Calculated properties

(10-11)-oriented scandium monosulfide surface (space group P6<sub>3</sub>/mmc); DFT (r2SCAN); work function: 3.55 eV
(20-23)-oriented ordered Ba<sub>0.5</sub>Ca<sub>0.5</sub>Ga<sub>2</sub> surface (space group P6/mmm); DFT (r2SCAN); work function: 2.96 eV
(210)-oriented iron monoaluminide surface (space group P4/mmm); DFT (r2SCAN); work function: 4.30 eV
Ta2W3Ge2Si8 (space group C2), (20-3) surface; r²SCAN+rVV10; work function: 4.57 eV
MgHfAgB3 (space group R-3m), (0001) surface; DFT (r2SCAN); work function: 3.90 eV
(010)-oriented RbKPdP<sub>2</sub> surface (space group Cmc2<sub>1</sub>); r²SCAN+rVV10; work function: 1.51 eV
(10-12)-oriented Sc<sub>8</sub>Hf<sub>3</sub>TaN<sub>12</sub> surface (space group P6<sub>3</sub>/mmc); DFT (r2SCAN); work function: 4.09 eV
(001)-oriented Ca<sub>4</sub>Nd<sub>2</sub>Sn<sub>2</sub>CO surface (space group P4/mmm); DFT (r2SCAN); work function: 2.06 eV
(001)-oriented Hf<sub>2</sub>WTe<sub>2</sub> surface (space group I4/mmm); r²SCAN+rVV10; work function: 3.88 eV
(011)-oriented ScTiB<sub>4</sub> surface (space group Pmmm); DFT (r2SCAN); work function: 2.85 eV
Sc2B3O (space group R-3m), (0001) surface; DFT (r2SCAN); work function: 5.64 eV
(210)-oriented Mn<sub>2</sub>NiBe surface (space group P4/nmm); DFT (r2SCAN); work function: 3.90 eV
(110)-oriented Mg<sub>2</sub>PtGa surface (space group F-43m); DFT (r2SCAN); work function: 3.70 eV
(11-23)-oriented molybdenum(III) oxide surface (space group R-3c); DFT (r2SCAN); work function: 3.63 eV
(11-20)-oriented beryllium telluride surface (space group P6<sub>3</sub>/mmc); r²SCAN+rVV10; work function: 5.74 eV
(110)-oriented TiTaB<sub>2</sub> surface (space group Pmmm); DFT (r2SCAN); work function: 4.25 eV
(331)-oriented Li<sub>3</sub>Pd surface (space group Fm-3m); DFT (r2SCAN); work function: 3.04 eV
(111)-oriented thallium monosulfide surface (space group Fm-3m); DFT (r2SCAN); work function: 4.03 eV
ZrRhIn (space group P-62m), (30-32) surface; DFT (r2SCAN); work function: 4.08 eV
(10-10)-oriented Mg<sub>6</sub>Pd<sub>3</sub>Sn surface (space group P-3m1); DFT (r2SCAN); work function: 3.74 eV
ThSi2-type BaGe2 (space group I41/amd), (110) surface; DFT (r2SCAN); work function: 3.13 eV
(101)-oriented V<sub>2</sub>Mo surface (space group I4/mmm); DFT (r2SCAN); work function: 3.94 eV
(110)-oriented Ca<sub>3</sub>InTe<sub>4</sub> surface (space group Pm-3m); DFT (r2SCAN); work function: 3.80 eV
(001)-oriented Fe<sub>2</sub>CoNi surface (space group P2/m); DFT (r2SCAN); work function: 4.78 eV